Calculated properties

Compound & Case & Method & Remark & Infrared intensity (per cell, field normal to the surface) [km/mol] \\
\hline
Si(001)-2×1 with adsorbed H on all spectator sites & band of the antisymmetric N-H stretch of NH2 bonded to Ge (one mode per cell) at the reacting site after the step NH3(g) → NH2* + H* (at the two atoms of one dimer (bare Ge and bare Ge)), 2.4 nm² surface cell & r²SCAN+rVV10 & not checked against measurements; the product may have lower forms & 0.0 \\
SiO$_{2}$(101) (α-cristobalite, 4.9 single silanols/nm²) & band of the torsion of OH bonded to Hf (mixed with the antisymmetric Zr-Cl stretch of Cl bonded to Zr; one mode per cell) at the reacting site after the step Hf-O-H* + ZrCl4 → Hf-O-ZrCl3* + HCl (earlier: HfCl4 binds at O-H and loses Cl as HCl, then H2O replaces the grafted group's Cl with OH, releasing HCl (three times)), 1.6 nm² surface cell & r²SCAN+rVV10 & not checked against measurements; the product may have lower forms; less sure, as it couples to atoms that were held & 11 \\